Formula, Symmetry, Method, Remark, Lowest zone-centre optic mode frequency (negative when imaginary) [1/cm]
Cd2 Mg1 S1 Se2, Immm, PET-MAD-S 1.6 (machine-learned potential), -, 67.77
NaHSe, I4mm, rev-vdW-DF2, doubtful: two programs disagree under rev-vdW-DF2, -166.2